DFT results

Task: estimate the r2SCAN+rVV10 result for orthorhombic Rb2S2 (space group Immm).
Answer: high-frequency edge of the phonon DOS 482 1/cm, ⟨ω_ph⟩ 131 1/cm, Debye characteristic temperature from the first moment of the phonon spectrum 251 K, widest phononic band gap 296 1/cm, ZPVE 24.3 meV per atom and specific heat at constant volume at 298 K 0.404 kJ/(kg K)

Task: estimate the DFT (r2SCAN) result for tetragonal Ca2BiH (space group P4/nmm).
Answer: high-frequency edge of the phonon DOS 1019 1/cm, maximum longitudinal phonon frequency at the Gamma point 1018 1/cm, ⟨ω_ph⟩ 297 1/cm, Debye characteristic temperature from the first moment of the phonon spectrum 570 K, widest phononic band gap 431 1/cm and ZPVE 55.2 meV per atom